Q: What does DFT (r2SCAN) give for thio-LISICON Li4GeS4 (anion: S, start: crystal)?
A: The hydrolysis energy (forming H2S) is -0.01 eV per H₂O.